Simulation summary

revTPSS predicts that B$_5$AlAs$_2$Sb$_4$ [P3m1, No. 156] (remark: doubtful: it includes the strain energy of another functional's geometry) has a heat of formation of 0.4 eV/atom.

r²SCAN gives Ba$_2$TlVO$_6$ [Fm$\bar{3}$m, No. 225] a heat of formation of -2.4 eV/atom.

PET-MAD-S 1.6+D3(BJ) (machine-learned potential) gives MgSc$_2$Te$_4$ [R$\bar{3}$m, No. 166] a heat of formation of -1.3 eV/atom.

PET-OMAD-S (machine-learned potential) predicts that Zr$_2$Mg [I4/mmm, No. 139] has a heat of formation of 0.0 eV/atom.